Simulation summary

## bulk crystalline Al<sub>2</sub>O<sub>3</sub> in R-3c, etch reaction 1/2 Al2O3(s) + 3 HCl(g) + PMe3(g) → AlCl3(PMe3)(g) + 1.5 H2O(g)
rev-vdW-DF2//r2SCAN+rVV10 results
remark: only r2SCAN+rVV10 has a lab check's verdict
overall reaction energy per atom removed: -0.16 eV